r²SCAN predicts that Hf2FeCo3 in R-3m has an electronic density of states at the Fermi level N(E_F) of 0.61 per eV per atom.